Calculations on a surface O atom (bonded to 4 La; 1.0 Å below the adsorbate-free surface's top heavy atom) beside the adsorbed product of the step SiMe3(NMe2) → SiMe3* + NMe2* on clean hexagonal La₂O₃(0001) (adsorbed at a surface density of 0.83 × 10¹⁴ per cm²) with r2SCAN on r2SCAN+rVV10 geometries (remark: the product may have lower forms; a little less sure, as it converged slowly) yield a Bader charge of O (with the core hole, counting its charge) of -0.84 e.
With r2SCAN on r2SCAN+rVV10 geometries, we obtain for a surface O atom (bonded to H and Al, and to Ti of the adsorbate; 0.7 Å below the adsorbate-free surface's top heavy atom) beside intact adsorbed TiI4 on a-Al₂O₃ (7.2 OH/nm²) (adsorbed at a surface density of 0.90 × 10¹⁴ per cm²) (remark: one small patch, and a learned potential made the glass; the surface is metastable, as it has a lower form; partly dissociated, with a bond stretched by over 18%; a bond of the surface opens) a Bader charge of O (ground state) of -1.36 e and a Bader charge of O (with the core hole, counting its charge) of -0.93 e.